Q: What does DFT-PBEsol give for Re substituting for Si in CsCl-type RuSi in Pm-3m (1 in 16)?
A: The energy of substitution is 3.9 eV.

Task: estimate the DFT-PBEsol result for Re substituting for W in TiW3 in R-3m (1 in 24).
Answer: energy of substitution -0.5 eV

Task: estimate the PET-OMat-S (machine-learned potential) result for Ga on the Ni site (Ga_Ni) in L12 PtNi3 (1 of 24 replaced).
Answer: energy of substitution -1.1 eV

Task: estimate the WC result for As substituting for Te (site 1 of 4) in MgBeCd2Te4 in P1 (1 in 16) (remark: doubtful: it includes the strain energy of another functional's geometry).
Answer: energy of substitution 1.5 eV

Q: What does DFT-PBEsol give for Li on the Zn site (Li_Zn) in MgZnGa in #187 (1 of 12 replaced) (remark: doubtful: the cell's symmetry or starting geometry may have kept it from a lower structure)?
A: The energy of substitution is -0.3 eV.

Task: estimate the hybrid DFT (HSE06) result for Sr on the Y site (Sr_Y) in Y2ZrRh3 in #164 (1 of 12 replaced).
Answer: energy of substitution 1.7 eV

Q: What does DFT-PBEsol give for Ta on the Nb site (Ta_Nb) in double perovskite strontium aluminum niobate (1 of 4 replaced) (remark: doubtful)?
A: The energy of substitution is -0.7 eV.

Q: What does hybrid DFT (HSE06) give for Br substituting for Se in a sheet of Bi2S2Se (1 in 7) (remark: doubtful: it includes the strain energy of another functional's geometry)?
A: The energy of substitution is 0.4 eV.